Computed values

Formula  Space group  System  Functional  Remark  Result
hydrogen interstitial (H_i) in a-In-Ga-Zn-O with In:Ga:Zn = 3:2:1  -  model 2 (174 atoms/cell)  HSE06  a learned potential made the glass; not checked against measurements; the RPA puts such levels lower in energy  conduction band minimum minus the (+1/-1) transition level from the lowest formation energy over sites in each charge state (only the hydride included for -1) -0.90 eV; CTL (+1/-1) depth from the CBM, most stable site at each charge -0.35 eV
Ir(NH2) + Cl⁻ channel of DEA to gaseous IrCl(NH2)  -  -  r²SCAN-D4//ωB97X-D3(BJ)  not checked against measurements; a ground state's spin is unsure  Eth (thermochemical, 0 K) 0.52 eV
amorphous In-Zn oxide (In:Zn = 1:3)  -  O atom (neighbours Zn at 1.98 Å (which has 4 O), In at 2.12 Å (5 O), In at 2.13 Å (5 O), In at 2.31 Å (6 O)), defect-free, quenched sample 2  HSE06 ΔSCF on r²SCAN geometries  not checked against measurements; a learned potential made the glass  EB(O 1s) − ⟨EB(O 1s, defect-free film)⟩ -0.31 eV
the gas-phase dissociative ionization e⁻ + SnMe2(NH2) → SnMe(NH2)⁺ + CH3 + 2 e⁻  -  -  CCSD(T)//ωB97X-D3(BJ)  not checked against measurements  Eth (thermochemical, 0 K) 9.27 eV
the gas-phase dissociative electron attachment e⁻ + GaH(OMe) → Ga(OMe) + H⁻  -  -  PBE0-D3(BJ)//ωB97X-D3(BJ)  not checked against measurements  Eth (thermochemical, 0 K) 0.46 eV
reaction Mo(CH3NCH2)(N(CH3)2)3* → Mo(N(CH3)2)3* + CH3NCH2* on Si-terminated tetragonal MoSi2(112)  -  -  rev-vdW-DF2  this method missed its lab check; the saddle has no imaginary mode on a rigid slab; the surface itself rearranges  intrinsic activation energy of the surface step, from the adsorbed reactant 0.63 eV
Ru(0001), with a quarter layer of O in hcp hollows (2×2)  -  etch step *Ru + *OH + HF(g) → *Ru-F + H2O(g) (HF turning OH into H2O; once the site has reacted with 1 HF), 1.01 nm² supercell  r²SCAN+rVV10  not checked against measurements  pre-reaction adsorption energy, negative for a bound state -0.37 eV; reaction energy at infinite separation of both reactants and products 0.37 eV; lowest reaction energy found among the sites, separated reactants to separated products 0.18 eV; reaction energy before product desorption, relative to the separated reactants -1.18 eV
Ga-site-doped GaN (P63mc, [Mg]/([Mg]+[Ga]) = 6.25%, N_Mg = 2.7×10²¹ cm⁻³)  -  neutral dopants in a periodic supercell, undoped r2SCAN lattice parameters, without SOC  r²SCAN  the same calculation in HSE06 missed its lab check  m*_opt along c (rigid-band model of the undoped host at the same hole density) 1.42 mₑ; optical effective mass in the plane normal to c of the pure host with the Fermi level rigidly shifted to give the same hole density 1.44 mₑ
the reaction SiCl3I* → SiCl2I* + Cl* on Si-terminated TiSi(210) (axes b < c < a)  -  -  optB88-vdW//rev-vdW-DF2  the same calculation in rev-vdW-DF2 missed its lab check; DFT didn't follow the whole path  intrinsic activation energy of the surface step, from the adsorbed reactant 0.26 eV; saddle-point energy with respect to the gaseous reactant -0.67 eV
clean Ir(111)  -  intact adsorbed SiHCl3, θ = 0.98 nm⁻²  r²SCAN on r²SCAN+rVV10 geometries  partly dissociated, with a bond stretched by over 18%; at best metastable, as a reacted form is lower  post-adsorption work function φ 5.28 eV
wurtzite AlN containing 16.7 at.% yttrium relative to total cations  -  (0001) epitaxial film, +1% biaxial strain, alloy modeled by one Al40Y8N48 SQS  r²SCAN  the same calculation in r2SCAN+rVV10 missed its lab check  kt² 11.5 %
α-cristobalite SiO2(101) surface with 2.4 OSi(CH3)3 and 2.4 OH groups per nm²  -  O atom (in a molecule with no bond to the surface; bonded to H and C; accepting an H bond from O, donating an H bond to O) of intact adsorbed EtOH, θ = 0.61 nm⁻²  HSE06 ΔSCF on r²SCAN+rVV10 geometries  its lab check passed, but had no case like this; one of several forms of this termination  O 1s core-electron binding energy (CEBE) from the adsorbate-free substrate's vacuum level on a scale anchored to one measured line 537.52 eV; EB(O 1s) − EB(substrate O 1s) 0.30 eV
InGaZnO4 quenched into the amorphous state at 270 K ps⁻¹  -  O atom (bonded to 1 In, 2 Ga and 1 Zn; 2.89 Å from the defect) at an O vacancy (charge +2; the missing O was bonded to 1 In, 1 Ga and 1 Zn; nearest metals In at 1.9 Å, Zn at 2.0 Å, Ga at 2.5 Å, Ga at 3.1 Å and Ga at 3.3 Å)  r²SCAN  not checked against measurements; a learned potential made the glass; without the cell's charged background, about 0.2 eV higher per unit of positive charge; with the core hole its sign may differ  initial-state O 1s core-level shift (CLS) from the mean O binding energy in the defect-free film 0.47 eV; O 1s binding energy shift in the initial-state approximation, relative to the same atom without the defect -0.11 eV
reaction cyclo[CH2CHCHCHCHCH]* → C6H6* + H* on Rh(111) precovered with 7.9 CO per nm²  -  supercell area of 1.01 nm²  harmonic transition-state theory on rev-vdW-DF2  this method missed its lab check on clean surfaces' barriers  200 °C forward rate constant, log10(k/s⁻¹) 10.5; 300 °C forward rate constant, log10(k/s⁻¹) 11.0; 400 °C forward rate constant, log10(k/s⁻¹) 11.3; log₁₀(k_−1/s⁻¹), reverse step, per site with θ = 1 for each reacting adsorbate, T = 300 °C 4.6
isolated neutral Ru–Sb atom pair  -  most stable electronic state found, E = 0 for the dissociated atoms  scalar-relativistic r²SCAN  not checked against measurements  interaction energy at a separation of 0.8 Å 624.0 eV; interaction energy at a separation of 0.9 Å 391.0 eV; interaction energy at a separation of 1 Å 252.7 eV; interaction energy at a separation of 1.1 Å 165.2 eV; interaction energy at a separation of 1.2 Å 108.2 eV; interaction energy at a separation of 1.3 Å 70.41 eV
zincite (ZnO)  -  Zn-site vacancy neighboring N replacing O, charge-state-specific ground-state geometry  r²SCAN  not checked against measurements  P_min (q = +1, EF at VBM), lowest principal value of the elastic dipole tensor Pij (P > 0 for expansion) 10.5 eV; elastic dipole tensor, middle principal component, q = +1, EF at VBM, positive if the defect expands the lattice 11.6 eV; highest principal component of the elastic dipole tensor, P_max (charge state +1, Fermi level at the valence band maximum, positive for expansion of the host) 13.4 eV
gaseous BrF2⁻  -  singlet, anion of: bromine difluoride  ωB97X-D3(BJ)  -  E_ZPE 0.082 eV
dissociative electron attachment to gas-phase CH3OO yielding OCH3⁻ + O  -  parent molecule: methylperoxyl radical  CCSD(T)//ωB97X-D3(BJ)  not checked against measurements  Eth (thermochemical, 0 K) 0.99 eV
gas-phase oxidative-addition pathway from Ir(CH2CHCH2)(CO)2 + HCl to IrH(CH2CHCH2)Cl(CO)2  -  -  PW6B95-D3(BJ)//ωB97X-D3(BJ)  the same calculation in ωB97M-V missed its lab check on activation energies  activation enthalpy at 298 K relative to the separated reactants on the singlet surface 40.9 kJ/mol
MgF2 bulk phase  P42/mnm  etch reaction MgF2(s) + CO(g) → MgF2(CO)(g)  RPBE//r²SCAN+rVV10  only r2SCAN+rVV10 has a lab check's verdict  net reaction energy per atom removed 2.70 eV
Hf0.5Zr0.5O2:Gd (Pca2₁, 12.5% cation-site substitution, 3.12% of O sites vacant for charge balance)  -  Hf14Zr14Gd4O62 SQS (one configuration), (111) film, in-plane strain 0% biaxial, single domain, long axis labelled 1, polarization axis labelled 3 with its sense taken from the fluorite parent  r²SCAN+rVV10  -  clamped-ion piezoelectric stress constant e33 0.50 C/m2; piezoelectric tensor component e33, internal-displacement contribution -1.25 C/m2; C33 (clamped-ion) 417 GPa
OH-terminated amorphous Al2O3 (7.2 OH nm⁻²)  -  reaction O-H* + Ru(EtCp)(dmpd) → O-Ru(dmpd)* + EtCpH (Ru(EtCp)(dmpd) = (2,4-dimethylpentadienyl)(ethylcyclopentadienyl)ruthenium), surface cell area 1.11 nm²  rev-vdW-DF2//r²SCAN+rVV10  r2SCAN+rVV10 missed its lab check on barriers; crowded by its periodic images; one patch of a glass that a learned potential made; the slab has a lower form  activation energy from the adsorbed state 1.70 eV; ΔETS (vs. separated reactants) 0.61 eV
the reaction Al(CH2CHCH2)(N(CH3)2)2* → Al(N(CH3)2)2* + CH2CHCH2* on Al/Ir-terminated IrAl(110)  -  -  harmonic transition-state theory on optB88-vdW//rev-vdW-DF2  the same calculation in rev-vdW-DF2 missed its lab check on barriers  200 °C forward rate constant, log10(k/s⁻¹) 5.0; 300 °C forward rate constant, log10(k/s⁻¹) 6.5; 400 °C forward rate constant, log10(k/s⁻¹) 7.6; log₁₀(k_−1/s⁻¹), reverse step, per site with θ = 1 for each reacting adsorbate, T = 300 °C 1.7; log10 γ at 300 °C, γ = reaction probability per gas-surface collision 0.0
aqueous conversion of [NiCl(OH)(H2O)4] (octahedral, triplet) to [NiCl(OH)(H2O)3] (square pyramidal, triplet)  -  atom balance closed with H2O(liq)  LC-ωPBE-D3(BJ)/SMD//B3LYP-D4 with no outer waters  not checked against measurements  change in standard Gibbs free energy at 25 °C 6.9 kJ/mol